{"compound": "In₂SnSe₃", "space_group": "#11", "method": "r2SCAN+rVV10 shifted to the HSE06 gap", "calculated absorption onset relative to the band gap [eV]": 0.12, "lowest photon energy with direct absorption coefficient α_dir ≥ 10 μm⁻¹ [eV]": 1.44, "direct contribution to the absorption coefficient at 589 nm [per μm]": 24, "ideal solar conversion efficiency of a 0.5 micron thick PV cell without phonon-assisted absorption [%]": 24.4}
{"compound": "Cu₂CrS₄", "space_group": "#111", "method": "r2SCAN+rVV10 shifted to the HSE06 gap", "calculated absorption onset relative to the band gap [eV]": 0.58, "lowest photon energy with direct absorption coefficient α_dir ≥ 10 μm⁻¹ [eV]": 1.93, "direct contribution to the absorption coefficient at 589 nm [per μm]": 24, "ideal solar conversion efficiency of a 0.5 micron thick PV cell without phonon-assisted absorption [%]": 16.6}
{"compound": "Tl₃Tm₃PaS₈", "space_group": "#166", "method": "r2SCAN+rVV10 shifted to the HSE06 gap", "remark": "4f levels left out", "calculated absorption onset relative to the band gap [eV]": 0.12, "lowest photon energy with direct absorption coefficient α_dir ≥ 10 μm⁻¹ [eV]": 4.43, "direct contribution to the absorption coefficient at 589 nm [per μm]": 2.6, "ideal solar conversion efficiency of a 0.5 micron thick PV cell without phonon-assisted absorption [%]": 20.0}
{"compound": "CmPSe₄", "space_group": "#2", "method": "r2SCAN+rVV10 shifted to the HSE06 gap", "calculated absorption onset relative to the band gap [eV]": 0.42, "lowest photon energy with direct absorption coefficient α_dir ≥ 10 μm⁻¹ [eV]": 3.02, "direct contribution to the absorption coefficient at 589 nm [per μm]": 0.32, "ideal solar conversion efficiency of a 0.5 micron thick PV cell without phonon-assisted absorption [%]": 14.4}
{"compound": "orthorhombic thallium(I) iodide", "method": "r2SCAN+rVV10 shifted to the HSE06 gap", "calculated absorption onset relative to the band gap [eV]": 0.08, "lowest photon energy with direct absorption coefficient α_dir ≥ 10 μm⁻¹ [eV]": 3.30, "direct contribution to the absorption coefficient at 589 nm [per μm]": 0.00, "ideal solar conversion efficiency of a 0.5 micron thick PV cell without phonon-assisted absorption [%]": 8.4}
{"compound": "TlYI₄", "space_group": "#12", "method": "r2SCAN+rVV10 shifted to the HSE06 gap", "calculated absorption onset relative to the band gap [eV]": 0.62, "lowest photon energy with direct absorption coefficient α_dir ≥ 10 μm⁻¹ [eV]": 3.90, "direct contribution to the absorption coefficient at 589 nm [per μm]": 0.00, "ideal solar conversion efficiency of a 0.5 micron thick PV cell without phonon-assisted absorption [%]": 3.5}
{"compound": "Li₃Mn₂USe₆", "space_group": "#12", "method": "r2SCAN shifted to the HSE06 gap", "calculated absorption onset relative to the band gap [eV]": 0.19, "lowest photon energy with direct absorption coefficient α_dir ≥ 10 μm⁻¹ [eV]": 1.61, "direct contribution to the absorption coefficient at 589 nm [per μm]": 21, "ideal solar conversion efficiency of a 0.5 micron thick PV cell without phonon-assisted absorption [%]": 28.5}
{"compound": "Sr₂CrPuO₆", "space_group": "#2", "method": "r2SCAN+U shifted to the HSE06 gap", "calculated absorption onset relative to the band gap [eV]": 0.13, "lowest photon energy with direct absorption coefficient α_dir ≥ 10 μm⁻¹ [eV]": 2.80, "direct contribution to the absorption coefficient at 589 nm [per μm]": 0.00, "ideal solar conversion efficiency of a 0.5 micron thick PV cell without phonon-assisted absorption [%]": 9.6}
{"compound": "In₃VO₆", "space_group": "#148", "method": "r2SCAN+U shifted to the HSE06 gap", "calculated absorption onset relative to the band gap [eV]": 1.00, "lowest photon energy with direct absorption coefficient α_dir ≥ 10 μm⁻¹ [eV]": 4.39, "direct contribution to the absorption coefficient at 589 nm [per μm]": 0.17, "ideal solar conversion efficiency of a 0.5 micron thick PV cell without phonon-assisted absorption [%]": 8.1}
{"compound": "alpha-tin tungstate", "method": "r2SCAN shifted to the HSE06 gap", "calculated absorption onset relative to the band gap [eV]": 0.13, "lowest photon energy with direct absorption coefficient α_dir ≥ 10 μm⁻¹ [eV]": 2.82, "direct contribution to the absorption coefficient at 589 nm [per μm]": 0.00, "ideal solar conversion efficiency of a 0.5 micron thick PV cell without phonon-assisted absorption [%]": 14.0}
{"compound": "NaBiSnS₃", "space_group": "#11", "method": "r2SCAN+rVV10 shifted to the HSE06 gap", "calculated absorption onset relative to the band gap [eV]": 0.20, "lowest photon energy with direct absorption coefficient α_dir ≥ 10 μm⁻¹ [eV]": 2.61, "direct contribution to the absorption coefficient at 589 nm [per μm]": 1.4, "ideal solar conversion efficiency of a 0.5 micron thick PV cell without phonon-assisted absorption [%]": 18.8}
{"compound": "K₃Bi₂InS₆", "space_group": "#12", "method": "r2SCAN shifted to the HSE06 gap + SOC", "calculated absorption onset relative to the band gap [eV]": 0.38, "lowest photon energy with direct absorption coefficient α_dir ≥ 10 μm⁻¹ [eV]": 2.51, "direct contribution to the absorption coefficient at 589 nm [per μm]": 0.027, "ideal solar conversion efficiency of a 0.5 micron thick PV cell without phonon-assisted absorption [%]": 13.6}
{"compound": "PbP₇", "space_group": "#14", "method": "r2SCAN shifted to the HSE06 gap", "calculated absorption onset relative to the band gap [eV]": 0.47, "lowest photon energy with direct absorption coefficient α_dir ≥ 10 μm⁻¹ [eV]": 2.09, "direct contribution to the absorption coefficient at 589 nm [per μm]": 10, "ideal solar conversion efficiency of a 0.5 micron thick PV cell without phonon-assisted absorption [%]": 18.9}
{"compound": "CsHgF4", "space_group": "C2/c", "method": "r2SCAN shifted to the HSE06 gap", "calculated absorption onset relative to the band gap [eV]": 0.03, "lowest photon energy with direct absorption coefficient α_dir ≥ 10 μm⁻¹ [eV]": 2.31, "direct contribution to the absorption coefficient at 589 nm [per μm]": 0.00, "ideal solar conversion efficiency of a 0.5 micron thick PV cell without phonon-assisted absorption [%]": 9.5}
{"compound": "Bi2AlS4Cl", "space_group": "C2/m", "method": "r2SCAN shifted to the HSE06 gap + SOC", "calculated absorption onset relative to the band gap [eV]": 0.18, "lowest photon energy with direct absorption coefficient α_dir ≥ 10 μm⁻¹ [eV]": 2.63, "direct contribution to the absorption coefficient at 589 nm [per μm]": 0.00, "ideal solar conversion efficiency of a 0.5 micron thick PV cell without phonon-assisted absorption [%]": 15.1}
{"compound": "SrGaSiH", "space_group": "#156", "method": "r2SCAN shifted to the HSE06 gap", "calculated absorption onset relative to the band gap [eV]": 0.77, "lowest photon energy with direct absorption coefficient α_dir ≥ 10 μm⁻¹ [eV]": 2.16, "direct contribution to the absorption coefficient at 589 nm [per μm]": 7.0, "ideal solar conversion efficiency of a 0.5 micron thick PV cell without phonon-assisted absorption [%]": 12.7}
{"compound": "Pb₂Pa₂S₇", "space_group": "#44", "method": "r2SCAN shifted to the HSE06 gap", "calculated absorption onset relative to the band gap [eV]": 0.21, "lowest photon energy with direct absorption coefficient α_dir ≥ 10 μm⁻¹ [eV]": 2.17, "direct contribution to the absorption coefficient at 589 nm [per μm]": 7.7, "ideal solar conversion efficiency of a 0.5 micron thick PV cell without phonon-assisted absorption [%]": 25.6}
{"compound": "K₂Be₅As₄", "space_group": "#63", "method": "r2SCAN shifted to the HSE06 gap", "calculated absorption onset relative to the band gap [eV]": 1.05, "lowest photon energy with direct absorption coefficient α_dir ≥ 10 μm⁻¹ [eV]": 3.32, "direct contribution to the absorption coefficient at 589 nm [per μm]": 0.053, "ideal solar conversion efficiency of a 0.5 micron thick PV cell without phonon-assisted absorption [%]": 6.2}
{"compound": "iron uranate", "space_group": "#29", "method": "r2SCAN+U shifted to the HSE06 gap", "calculated absorption onset relative to the band gap [eV]": 0.03, "lowest photon energy with direct absorption coefficient α_dir ≥ 10 μm⁻¹ [eV]": 2.74, "direct contribution to the absorption coefficient at 589 nm [per μm]": 6.4, "ideal solar conversion efficiency of a 0.5 micron thick PV cell without phonon-assisted absorption [%]": 29.6}
{"compound": "RbKMnCl6", "space_group": "P312", "method": "r2SCAN+U+rVV10 shifted to the HSE06 gap", "calculated absorption onset relative to the band gap [eV]": 0.13, "lowest photon energy with direct absorption coefficient α_dir ≥ 10 μm⁻¹ [eV]": 2.88, "direct contribution to the absorption coefficient at 589 nm [per μm]": 0.00, "ideal solar conversion efficiency of a 0.5 micron thick PV cell without phonon-assisted absorption [%]": 12.3}
{"compound": "Tl₆SBr₄", "space_group": "#128", "method": "r2SCAN+rVV10 shifted to the HSE06 gap", "calculated absorption onset relative to the band gap [eV]": 0.13, "lowest photon energy with direct absorption coefficient α_dir ≥ 10 μm⁻¹ [eV]": 3.04, "direct contribution to the absorption coefficient at 589 nm [per μm]": 0.0062, "ideal solar conversion efficiency of a 0.5 micron thick PV cell without phonon-assisted absorption [%]": 16.3}
{"compound": "Tl₂SrPuSe₄", "space_group": "#10", "method": "r2SCAN+rVV10 shifted to the HSE06 gap", "calculated absorption onset relative to the band gap [eV]": 0.09, "lowest photon energy with direct absorption coefficient α_dir ≥ 10 μm⁻¹ [eV]": 1.56, "direct contribution to the absorption coefficient at 589 nm [per μm]": 12, "ideal solar conversion efficiency of a 0.5 micron thick PV cell without phonon-assisted absorption [%]": 14.4}
{"compound": "LiPt(SO₄)₂", "space_group": "#12", "method": "r2SCAN shifted to the HSE06 gap", "calculated absorption onset relative to the band gap [eV]": 0.28, "lowest photon energy with direct absorption coefficient α_dir ≥ 10 μm⁻¹ [eV]": 2.90, "direct contribution to the absorption coefficient at 589 nm [per μm]": 0.00, "ideal solar conversion efficiency of a 0.5 micron thick PV cell without phonon-assisted absorption [%]": 5.9}
{"compound": "RbDy₂CuSe₄", "space_group": "#63", "method": "r2SCAN+rVV10 shifted to the HSE06 gap", "remark": "4f levels left out", "calculated absorption onset relative to the band gap [eV]": 0.42, "lowest photon energy with direct absorption coefficient α_dir ≥ 10 μm⁻¹ [eV]": 3.41, "direct contribution to the absorption coefficient at 589 nm [per μm]": 1.1, "ideal solar conversion efficiency of a 0.5 micron thick PV cell without phonon-assisted absorption [%]": 12.7}
{"compound": "Sr₃Ca₅Mn₅Ti₃O₂₄", "space_group": "#1", "method": "r2SCAN+U shifted to the HSE06 gap", "calculated absorption onset relative to the band gap [eV]": 0.19, "lowest photon energy with direct absorption coefficient α_dir ≥ 10 μm⁻¹ [eV]": 2.83, "direct contribution to the absorption coefficient at 589 nm [per μm]": 0.00, "ideal solar conversion efficiency of a 0.5 micron thick PV cell without phonon-assisted absorption [%]": 12.3}
{"compound": "Na₂MnSc₂S₆", "space_group": "#12", "method": "r2SCAN shifted to the HSE06 gap", "calculated absorption onset relative to the band gap [eV]": 0.27, "lowest photon energy with direct absorption coefficient α_dir ≥ 10 μm⁻¹ [eV]": 2.16, "direct contribution to the absorption coefficient at 589 nm [per μm]": 7.3, "ideal solar conversion efficiency of a 0.5 micron thick PV cell without phonon-assisted absorption [%]": 24.4}
{"compound": "Na2Sr2USe6", "space_group": "C2/m", "method": "r2SCAN+rVV10 shifted to the HSE06 gap", "calculated absorption onset relative to the band gap [eV]": 0.39, "lowest photon energy with direct absorption coefficient α_dir ≥ 10 μm⁻¹ [eV]": 2.41, "direct contribution to the absorption coefficient at 589 nm [per μm]": 0.35, "ideal solar conversion efficiency of a 0.5 micron thick PV cell without phonon-assisted absorption [%]": 16.7}
{"compound": "HoY4N5", "space_group": "I4/mmm", "method": "r2SCAN shifted to the HSE06 gap", "remark": "4f levels left out", "calculated absorption onset relative to the band gap [eV]": 0.39, "lowest photon energy with direct absorption coefficient α_dir ≥ 10 μm⁻¹ [eV]": 1.59, "direct contribution to the absorption coefficient at 589 nm [per μm]": 19, "ideal solar conversion efficiency of a 0.5 micron thick PV cell without phonon-assisted absorption [%]": 22.0}
{"compound": "KNaSnS₃", "space_group": "#63", "method": "r2SCAN+rVV10 shifted to the HSE06 gap", "calculated absorption onset relative to the band gap [eV]": 0.31, "lowest photon energy with direct absorption coefficient α_dir ≥ 10 μm⁻¹ [eV]": 4.11, "direct contribution to the absorption coefficient at 589 nm [per μm]": 0.057, "ideal solar conversion efficiency of a 0.5 micron thick PV cell without phonon-assisted absorption [%]": 14.5}
{"compound": "BiMnWO6", "space_group": "Cc", "method": "r2SCAN+U shifted to the HSE06 gap", "calculated absorption onset relative to the band gap [eV]": 0.22, "lowest photon energy with direct absorption coefficient α_dir ≥ 10 μm⁻¹ [eV]": 3.01, "direct contribution to the absorption coefficient at 589 nm [per μm]": 0.00, "ideal solar conversion efficiency of a 0.5 micron thick PV cell without phonon-assisted absorption [%]": 5.2}
{"compound": "Tl₂Cu₂S₃", "space_group": "#62", "method": "r2SCAN shifted to the HSE06 gap", "calculated absorption onset relative to the band gap [eV]": 0.05, "lowest photon energy with direct absorption coefficient α_dir ≥ 10 μm⁻¹ [eV]": 1.41, "direct contribution to the absorption coefficient at 589 nm [per μm]": 32, "ideal solar conversion efficiency of a 0.5 micron thick PV cell without phonon-assisted absorption [%]": 26.8}
{"compound": "K₂As", "space_group": "#166", "method": "r2SCAN+rVV10 shifted to the HSE06 gap", "calculated absorption onset relative to the band gap [eV]": 0.15, "lowest photon energy with direct absorption coefficient α_dir ≥ 10 μm⁻¹ [eV]": 2.17, "direct contribution to the absorption coefficient at 589 nm [per μm]": 9.0, "ideal solar conversion efficiency of a 0.5 micron thick PV cell without phonon-assisted absorption [%]": 14.6}